Computed values

[HISS] an O vacancy with added 2 H near the interface of SiO2 on Si0.75Ge0.25(001) strained to Si, 0.3 Å into the Si0.75Ge0.25 from interface 1 (remark: one site in one model; one charge is only metastable; the same calculation in HSE06 missed its lab check): ε(+2/0) − E_VBM, Si₀.₇₅Ge₀.₂₅ = -0.78 eV, ε(+1/0) − E_VBM, Si₀.₇₅Ge₀.₂₅ = -1.96 eV
[HISS] Si vacancy with added 3 H near the interface of pseudomorphic Si0.75Ge0.25 on Si(001), 3.4 Å into the Si from interface 1 (remark: one site in one model; the same calculation in HSE06 missed its lab check): ε(0/-1) − E_VBM, Si₀.₇₅Ge₀.₂₅ = 0.96 eV